Computed values

When the gas-phase reaction Ti(OMe)3(OtBu) → Ti(OMe)3 + OtBu is calculated with PBE0-D3(BJ), the r(Ti-O), leaving ligand, reactant geometry is 1.790 Å, the total Wiberg-Mayer bond order to the leaving ligand is 0.98, the relaxed stretching force constant of the bond being broken is 355 N/m, the Bader charge of the leaving ligand in the reactant is -0.56 e and the electronic bond dissociation energy without fragment relaxation is 456 kJ mol⁻¹.
When the gas-phase reaction Ti(NH2)(OMe)3 → Ti(NH2)(OMe)2 + OMe is calculated with PBE0-D3(BJ), the r(Ti-O), leaving ligand, reactant geometry is 1.791 Å, the total Wiberg-Mayer bond order to the leaving ligand is 0.97, the relaxed stretching force constant of the bond being broken is 360 N/m, the Bader charge of the leaving ligand in the reactant is -0.58 e and the electronic bond dissociation energy without fragment relaxation is 452 kJ mol⁻¹.
We ran PBE0-D3(BJ) on the gas-phase reaction Ti(OH)3 → Ti(OH)2 + OH and found that its r(Ti-O), leaving ligand, reactant geometry is 1.805 Å, its total Wiberg-Mayer bond order to the leaving ligand is 0.97, its relaxed stretching force constant of the bond being broken is 327 N/m, its Bader charge of the leaving ligand in the reactant is -0.65 e and its electronic bond dissociation energy without fragment relaxation is 517 kJ mol⁻¹.
When the gas-phase reaction TiCl3(OCH2CF3) → TiCl3 + OCH2CF3 is calculated with PBE0-D3(BJ), the r(Ti-O), leaving ligand, reactant geometry is 1.738 Å, the total Wiberg-Mayer bond order to the leaving ligand is 1.12, the relaxed stretching force constant of the bond being broken is 441 N/m, the Bader charge of the leaving ligand in the reactant is -0.50 e and the electronic bond dissociation energy without fragment relaxation is 413 kJ mol⁻¹.